According to rVV10+SOC, orthorhombic UB2C(001) surface (film thickness 4.1 Å) (remark: doubtful: it includes the strain energy of another functional's geometry) has a surface energy of 3.11 J m-2.
According to SevenNet-0 (machine-learned potential), RbAgGaF6 (C2, no. 5) (remark: doubtful) has a polycrystalline shear modulus in the Voigt-Reuss-Hill approximation of 8.57 GPa, an E_Hill of 23.16 GPa, a C11 of 52.25 GPa, a C12 of 36.74 GPa, a C13 of 12.58 GPa and a C33 of 28.83 GPa.